Task: estimate the r²SCAN result for Sc$_{5}$Si$_{2}$Te$_{2}$ (#64).
Answer: abs((N_↑ − N_↓)/(N_↑ + N_↓)) at E$_{F}$ 7 %